Computed values

Compound  Space group  System  Theory  Remark  Result
monoclinic HfO2  P21/c  Ti_Hf–N_i pair, charge 0, spin 1/2, about C1 symmetry, nucleus: Hf with 7 O at 2.05 to 2.54 Å and 1 N at 2.45 Å, 2.45 Å from the atom with the most spin  DD-PBE0 on HSE06 geometries  this charge is never the stable one  net spin on the atom (in its Voronoi cell) 0.017 electrons
diamond cubic Si  -  Au_Si–Se_Si pair, charge +1, spin 1, about C3v symmetry, nucleus: Si with 4 Si at 2.35 to 2.36 Å, 5.84 Å from the atom with the most spin, mean of 3 alike  PBEsol on HSE06 geometries  the ground state is unsure  net spin on the atom (in its Voronoi cell) 0.021 electrons
ordered Hf0.5Zr0.5O2  Pc  La_Zr–H_i pair, polar orthorhombic phase, Hf and Zr in alternate (001) planes, charge +1, spin 1/2, about C1 symmetry, nucleus: Hf with 7 O at 2.01 to 2.28 Å, 4.01 Å from the atom with the most spin  r2SCAN on HSE06 geometries  a lower, rearranged state exists  net spin on the atom (in its Voronoi cell) 0.006 electrons
4H-SiC  -  N_C–Si_C pair, 4H polytype, charge 0, spin 1/2, on the hexagonal site of C and the quasi-cubic site of C, about Cs symmetry, nucleus: Si with 4 C at 1.88 Å, 4.92 Å from the atom with the most spin  hybrid DFT (HSE06)  this charge is never the stable one  net spin on the atom (in its Voronoi cell) 0.005 electrons; net s spin on the atom (in its PAW sphere) 0.004 electrons; net d spin on the atom (in its PAW sphere) 0.001 electrons
α-quartz SiO2  -  Hf_Si–Cu_i pair, charge +2, spin 1/2, about C1 symmetry, nucleus: Si with 4 O at 1.57 to 1.68 Å, 2.77 Å from the atom with the most spin  hybrid DFT (HSE06)  -  net spin on the atom (in its Voronoi cell) 0.000 electrons; net d spin on the atom (in its PAW sphere) -0.001 electrons
zinc-blende GaP  F-43m  vacancy of Ga next to interstitial H, charge 0, spin 1, about C3v symmetry, nucleus: Ga with 4 P at 2.34 to 2.37 Å, 2.34 Å from the atom with the most spin, mean of 3 alike  DD-PBE0 on HSE06 geometries  -  net spin on the atom (in its Voronoi cell) 0.005 electrons
monoclinic ZrO2  -  Tc_Zr center, charge +2, spin 1/2, about C1 symmetry, nucleus: Tc with 7 O at 1.81 to 2.34 Å, part of the defect and with the most spin  hybrid DFT (HSE06)  -  net spin on the atom (in its Voronoi cell) 0.806 electrons; net s spin on the atom (in its PAW sphere) 0.004 electrons; net p spin on the atom (in its PAW sphere) 0.004 electrons; net d spin on the atom (in its PAW sphere) 0.780 electrons
zinc-blende GaAs  F-43m  O on As's site next to Se on As's site, charge +1, spin 1/2, about Cs symmetry, nucleus: Se with 4 Ga at 2.54 to 2.58 Å, part of the defect, 2.58 Å from the atom with the most spin  PBEsol on HSE06 geometries  this charge is never the stable one  net spin on the atom (in its Voronoi cell) 0.049 electrons
wurtzite GaN  P63mc  Cd on Ga's site next to Zn on Ga's site, charge 0, spin 1, about C1 symmetry, nucleus: Cd with 4 N at 2.12 to 2.23 Å, part of the defect, 2.17 Å from the atom with the most spin  PBEsol on HSE06 geometries  -  net spin on the atom (in its Voronoi cell) 0.065 electrons
sapphire (Al2O3)  -  Ga_Al–Ga_Al pair, charge +1, spin 1/2, about C1 symmetry, nucleus: Al with 6 O at 1.85 to 1.97 Å, 3.31 Å from the atom with the most spin  PBEsol on HSE06 geometries  -  net spin on the atom (in its Voronoi cell) 0.000 electrons
zinc-blende InP  F-43m  Fe on In's site, charge -1, spin 2, about D2d symmetry, nucleus: P with 1 Fe at 2.43 Å and 3 In at 2.54 to 2.55 Å, 2.43 Å from the atom with the most spin, mean of 4 alike  hybrid DFT (HSE06)  -  net spin on the atom (in its Voronoi cell) 0.026 electrons; net s spin on the atom (in its PAW sphere) 0.004 electrons; net p spin on the atom (in its PAW sphere) -0.002 electrons; net d spin on the atom (in its PAW sphere) 0.003 electrons
beta-Si3N4  P63/m  C_N–Si_N pair, charge +1, spin 1/2, on the N site with 3 Si at a mean 1.73 Å and the N site with 3 Si at a mean 1.73 Å, about C1 symmetry, nucleus: Si with 3 N at 1.70 to 1.72 Å and 1 Si at 2.21 Å, 2.21 Å from the atom with the most spin  PBEsol on HSE06 geometries  this charge is never the stable one  net spin on the atom (in its Voronoi cell) 0.033 electrons
HfSiO4  I41/amd  Mn_Hf center, charge -1, spin 2, about C2v symmetry, nucleus: Si with 4 O at 1.61 to 1.63 Å, 2.85 Å from the atom with the most spin  hybrid DFT (HSE06)  -  net spin on the atom (in its Voronoi cell) 0.000 electrons; net p spin on the atom (in its PAW sphere) 0.001 electrons; net d spin on the atom (in its PAW sphere) -0.001 electrons
β-Ga2O3  -  Ge_Ga–Ti_Ga pair, charge +1, spin 1/2, on the Ga site with 4 O at a mean 1.84 Å and the Ga site with 6 O at a mean 2.00 Å, about C1 symmetry, nucleus: Ti with 6 O at 1.96 to 2.13 Å, part of the defect and with the most spin  PBEsol on HSE06 geometries  -  net spin on the atom (in its Voronoi cell) 0.713 electrons
zinc-blende Si0.5Ge0.5  -  Zn_Si center, an ordered alloy, charge 0, spin 1, about C3v symmetry, nucleus: Si with 4 Ge at 2.37 to 2.41 Å, 2.37 Å from the atom with the most spin, mean of 3 alike  PBEsol on HSE06 geometries  probably depends on the cell's size  net spin on the atom (in its Voronoi cell) 0.013 electrons
rutile SnO2  P42/mnm  Ag on Sn's site, charge -1, spin 1, about D2h symmetry, nucleus: Sn with 6 O at 2.02 to 2.08 Å, 3.72 Å from the atom with the most spin, mean of 4 alike  DD-PBE0 on HSE06 geometries  -  net spin on the atom (in its Voronoi cell) 0.002 electrons
rutile GeO2  P42/mnm  Ga_Ge–Si_Ge pair, charge +1, spin 1, about Cs symmetry, nucleus: Si with 6 O at 1.73 to 1.85 Å, part of the defect, 4.62 Å from the atom with the most spin  PBEsol on HSE06 geometries  not a gapped ground state in this method  net spin on the atom (in its Voronoi cell) -0.008 electrons
wurtzite AlN  -  Ga_Al–S_N pair, charge 0, spin 1/2, about Cs symmetry, nucleus: Al with 4 N at 1.89 to 1.92 Å, 2.64 Å from the atom with the most spin, mean of 2 alike  r2SCAN on HSE06 geometries  -  net spin on the atom (in its Voronoi cell) 0.073 electrons
A-La2O3  -  Ge_La–O_i pair, charge 0, spin 1/2, about C1 symmetry, nucleus: La with 7 O at 2.37 to 2.67 Å, 2.63 Å from the atom with the most spin  hybrid DFT (HSE06)  this charge is never the stable one  net spin on the atom (in its Voronoi cell) -0.002 electrons; net d spin on the atom (in its PAW sphere) -0.001 electrons
cubic Y2O3  -  F_O–Ge_Y pair, charge -1, spin 1/2, on the Y site with 6 O at a mean 2.28 Å, about C1 symmetry, nucleus: Y with 6 O at 2.28 to 2.32 Å, 3.29 Å from the atom with the most spin  r2SCAN on HSE06 geometries  -  net spin on the atom (in its Voronoi cell) 0.051 electrons
sinoite (Si2N2O)  -  vanadium substituting for Si, charge -1, spin 1, about C1 symmetry, nucleus: Si with 1 O at 1.64 Å and 3 N at 1.67 to 1.74 Å, 3.0 Å from the atom with the most spin, mean of 2 alike  DD-PBE0 on HSE06 geometries  -  net spin on the atom (in its Voronoi cell) 0.007 electrons
cubic diamond (C)  -  Mg_C–Sn_C pair, charge +1, spin 1/2, about Cs symmetry, nucleus: Sn with 6 C at 1.97 to 2.31 Å and 1 Mg at 2.26 Å, part of the defect, 1.99 Å from the atom with the most spin  PBEsol on HSE06 geometries  -  net spin on the atom (in its Voronoi cell) 0.022 electrons